First-principles data

trigonal ordered NiSe0.5S0.5 [P-3m1, #164], 2:2 superlattice
functional: r²SCAN+rVV10
calculated electronic band gap: 0.00 eV

LaYAl2O6 [R-3], 2 + 2 superlattice
functional: BLYP
calculated electronic band gap: 4.44 eV

rhombohedral ordered Al0.5Ga0.5P0.5As0.5 [R3m, #160], 1:1 superlattice
functional: PBEsol
calculated electronic band gap: 1.17 eV

PtClBr, 2D form, 2L, parallel orientation, Br eclipsing Br
functional: LDA
calculated electronic band gap: 0.00 eV

Na2Bi2S3Se [Imm2]
functional: PBE
calculated electronic band gap: 0.82 eV

tetragonal ordered Al2Sb0.5As0.5Bi [P-4m2, #115], 1:1 superlattice
functional: PBE0
remark: doubtful: differences from other cells or methods may come from unequal k-meshes, smearings or other settings
calculated electronic band gap: 1.75 eV

WSSe, 2D form, parallel bilayer, Se-on-W stacking
functional: LDA+SOC
calculated electronic band gap: 0.72 eV

BiSbSe2Te, 2D form, 2L, θ = 180°, Se atop Se
functional: PBE+D3(BJ)
calculated electronic band gap: 0.74 eV

orthorhombic TaV intermetallic [Cmmm, #65], 1:1 superlattice
functional: PBE
calculated electronic band gap: 0.00 eV

monoclinic ordered Sn0.5Ge0.5Se0.25S0.25Te0.5 [Pm, #6], 1:1 superlattice
functional: HSE06@PBE
calculated electronic band gap: 0.81 eV

InScSTe2, 2D form, parallel bilayer, S-on-Te stacking
functional: HSEsol
calculated electronic band gap: 0.26 eV

MoSeTe, 2D form
functional: HSE06@PBE
calculated electronic band gap: 1.82 eV

trigonal ordered In0.5Al0.5As [P3m1, #156]
functional: PBEsol+D3(BJ)
calculated electronic band gap: 0.47 eV

trigonal ordered AlAs0.5P0.5 [P3m1, #156], 1:1 superlattice
functional: PW91
calculated electronic band gap: 1.78 eV

WS2 [P63/mmc]
functional: PBEsol0
calculated electronic band gap: 2.10 eV
lab value: band gap 1.35 eV (2H, single crystal, 300 K, indirect, optical absorption)

monoclinic ordered Al0.5Ga0.5PO4 [C2, #5], 2:2 superlattice
functional: PBE
calculated electronic band gap: 5.13 eV

monoclinic PtNiSiGe [P2_1, #4], 2:2 superlattice
functional: LDA
calculated electronic band gap: 0.00 eV

HfZrCN [C2/m], 1 + 1 superlattice
functional: r2SCAN
calculated electronic band gap: 0.00 eV

orthorhombic ordered NaTa0.5Nb0.5O3 [Pmm2, #25], 1:1 superlattice
functional: HSE06@PBE
calculated electronic band gap: 4.03 eV

cubic silver selenide Ag2Se [Fm-3m, #225]
functional: HSE06
calculated electronic band gap: 0.00 eV
lab value: Ag2Se (phase not stated): band gap 0.15 eV (298 K, direct)

rhombohedral lithium copper tantalum oxide LiCuTa2O6 [R32, #155], 1:1 superlattice
functional: HSE06
calculated electronic band gap: 2.21 eV

orthorhombic ordered Mg0.5Zn0.5Se [Pca2_1, #29], 2:2 superlattice
functional: PBE0
calculated electronic band gap: 3.79 eV

monoclinic ordered GaP0.5Sb0.25As0.25 [Cm, #8], 1:1 superlattice
functional: GLLB-SC
calculated electronic band gap: 0.47 eV

gallium sulfide GaS, 2D form, 2L, parallel orientation, S eclipsing S
functional: PBE+D3(BJ)
calculated electronic band gap: 2.24 eV